First-principles data

Ag14Mg2Te9 (P-1, triclinic)
functional: r2SCAN+SOC
VB spin splitting: 0.00 meV
VB spin-splitting coefficient α: 0.00 eV Å
conduction-band spin splitting: 0.00 meV
CB spin-splitting coefficient α: 0.00 eV Å